{"compound": "a-SiO₂ with a surface OH coverage of 4.1 per nm²", "system": "reaction [C5H13O2Si]* + Ru(dmbd)(CO)3 → [C5H13O2Si]Ru(dmbd)(CO)2* + CO (Ru(dmbd)(CO)3 = tricarbonyl(2,3-dimethylbutadiene)ruthenium) at a full inhibitor layer of trimethoxy(propyl)silane (bound by Si(nPr)(OMe)3 + H* → SiC5H13O2* + CH4O; 2.8 per nm²), less one molecule per cell,, slab cell with a surface area of 1.45 nm²", "method": "HSE06-D3(BJ)//r2SCAN+rVV10", "remark": "not checked against measurements; an unconfirmed saddle; one patch of a glass that a learned potential made; the slab has a lower form", "E_TS relative to the separated reactants [eV]": 1.20, "transition-state energy relative to the adsorbed state [eV]": 2.12}
{"compound": "clean Ru(0001)", "system": "reaction HfCp(NMe2)3 → C11H22HfN3* + H* (by C-H scission; HfCp(NMe2)3 = (cyclopentadienyl)tris(dimethylamido)hafnium) at a full inhibitor layer of methanesulfonic acid (bound by MeSO3H → CH3SO3* + ½ H2; 5.7 per nm²), less one molecule per cell,, slab cell with a surface area of 1.57 nm²", "method": "optB88-vdW//r2SCAN+rVV10", "remark": "not checked against measurements; the inhibitors move aside, over an unknown barrier", "E_TS relative to the separated reactants [eV]": 0.18, "transition-state energy relative to the adsorbed state [eV]": 1.05, "E_TS(inhibited) − E_TS(uninhibited), each at its best site [eV]": 2.36}
{"compound": "amorphous Si3N4", "system": "reaction Si-N + H2 → Si-H + H-N of one molecule with one Si-N bond, at one 1.74 Å bond picked as typical, with the attacked Si bonded to 4 N, and the leaving N to 3 Si at angles of 93° and 145° to the bond", "method": "PBE0-D3(BJ) on r2SCAN+rVV10 geometries", "remark": "barely checked against measurements; a learned potential made the glass; other bonds change too; probably about 0.2 eV too low, to judge by coupled cluster on molecules; the attacked bond doesn't fully break", "relative TS energy ΔE_TS (w.r.t. the gas-phase reactant and guest-free glass) [eV]": 2.23, "E_TS − E(lowest state of the molecule beside the bond) [eV]": 1.16}
{"compound": "bare W(110)", "system": "reaction Ru(tmm)(CO)3 → Ru(tmm)(CO)3* (between the inhibitors; Ru(tmm)(CO)3 = tricarbonyl(trimethylenemethane)ruthenium) at a full inhibitor layer of (dimethylamino)trimethylsilane (bound by SiMe3(NMe2) → SiC5H14N* + ½ H2; 2.0 per nm²), 1.48 nm² cell", "method": "optB88-vdW//r2SCAN+rVV10", "remark": "not checked against measurements; the top may be a constrained point on the way into the layer", "E_TS relative to the separated reactants [eV]": 1.20, "transition-state energy relative to the adsorbed state [eV]": 1.72}